First-principles data

With r2SCAN, we obtain for an In atom (bonded to 5 O; 2.57 Å from the defect) at interstitial H (charge +1; as a hydroxyl; nearest metals Zn at 2.4 Å, In at 2.6 Å, Zn at 2.6 Å, Zn at 2.8 Å and In at 2.9 Å) in amorphous InGaZnO₄ with a low mass density of 5.24 g cm⁻³ (remark: not checked against measurements; a learned potential made the glass; without the cell's charged background, about 0.2 eV higher per unit of positive charge; with the core hole its sign may differ) an initial-state ΔBE(In 1s) vs. the In mean in the defect-free film of 0.11 eV and an In 1s binding energy shift without final-state effects, relative to the same atom in the absence of the defect of 0.63 eV.
With r2SCAN, we obtain for an In atom (with a share of the trapped electrons; neighbours O at 2.15, 2.29 and 2.39 Å; nearest metal Zn at 2.67 Å; 1.36 Å from the defect) at an O vacancy (charge 0; the missing O was bonded to 1 In, 1 Ga and 1 Zn; nearest metals In at 1.4 Å, Zn at 1.9 Å, Zn at 2.7 Å, Ga at 3.1 Å and In at 3.4 Å) in amorphous In-Ga-Zn oxide (In:Ga:Zn = 4:2:3) (remark: not checked against measurements; a learned potential made the glass; with the core hole its sign may differ) an initial-state ΔBE(In 1s) vs. the In mean in the defect-free film of 0.33 eV and an In 1s binding energy shift without final-state effects, relative to the same atom in the absence of the defect of -0.04 eV.